* CaAl2ZrO6 (calcium aluminum zirconium oxide) (R3, No. 146): r²SCAN (remark: doubtful) electron band mass 2.27 mₑ
* C5H7N11O6 (P-1, No. 2), under 1 GPa: r2SCAN+D4 (remark: doubtful) electron band mass 4.75 mₑ
* CaAs4 (calcium arsenide) (P21/c, No. 14): vdW-DF3-opt1 electron band mass 0.48 mₑ
* Pb2ScBiO6 (lead scandium bismuth oxide) (Fm-3m, No. 225), in the Pb2ScNbO6 lattice: TASK electron band mass 0.44 mₑ
* F6GeLiRb (P312, No. 149): r²SCAN electron band mass 0.69 mₑ
* Ca6Cl6O2S (P-31m, No. 162): rVV10 electron band mass 0.83 mₑ
* AlLiS4Si (I-4, No. 82): PBEsol+D3(BJ) electron band mass 0.74 mₑ
* C12H10P2Te2 (P1, No. 1), under 4 GPa: r2SCAN+D3(BJ) electron band mass 2.05 mₑ
* CsMg2Cd2As3 (cesium magnesium cadmium arsenide) (P-4m2, No. 115): v2-sregTM (remark: doubtful) electron band mass 0.37 mₑ
* Cs2InH5 (P4/mmm), +2% uniaxial strain along [110], other dimensions held: mTASK (remark: doubtful: the differences between the cells may be largely numerical noise or rounding) electron band mass 0.59 mₑ
* stibnite (antimony(III) sulfide), -0.75% (100) biaxial strain: rev-vdW-DF2 electron band mass 0.43 mₑ
* KHCl2 (R-3m): PBEsol electron band mass 0.51 mₑ
* C3IN (P21/m), on the lattice of C3BrN: r2SCAN+D3(BJ) electron band mass 0.63 mₑ
* C3H5N9 (P-1, No. 2), +2% (001) biaxial strain: HISS electron band mass 2.00 mₑ
* C4H6Te2 (Fdd2, No. 43): r2SCAN+D3(BJ) (remark: doubtful) electron band mass 1.76 mₑ
* stannous oxide (Pmn21, No. 31): TASK electron band mass 0.38 mₑ
* C7H7ClO4 (P-1), at 2 GPa: r2SCAN+D3(BJ) (remark: doubtful: two programs disagree under rVV10) electron band mass 5.82 mₑ
* SnTiBr6 (tin titanium bromide) (Fm-3m, No. 225): optB86b-vdW (remark: doubtful) electron band mass 2.26 mₑ
* Mg2CdZn4O7 (magnesium cadmium zinc oxide) (R3m, No. 160), under uniaxial strain of -3% in the [0001] direction: r²SCAN electron band mass 0.24 mₑ
* BaSr2Bi2O6 (barium strontium bismuth oxide) (I4/mmm, No. 139): r²SCAN electron band mass 0.59 mₑ
* SrPtF6 (strontium platinum fluoride) (Fm-3m, No. 225), +3% (001) biaxial strain: GLLB-SC (remark: doubtful) electron band mass 2.21 mₑ
* NaLiZrF6 (sodium lithium zirconium fluoride) (P312, No. 149): LDA (remark: doubtful) electron band mass 4.98 mₑ
* C9H5N (P-1, No. 2), under 2 GPa: rVV10 (remark: doubtful) electron band mass 2.73 mₑ
* MgO6SrTaY (F-43m, No. 216): rMS-RPBEl electron band mass 0.80 mₑ